Simulation summary

Task: estimate the r²SCAN result for AlOF (101) in Pnma, #62.
Answer: surface energy σ 1.06 J m⁻²

Q: What does r²SCAN give for intermetallic Ti8W7 (101) in P4_2/mnm, #136?
A: The surface energy σ is 2.51 J m⁻².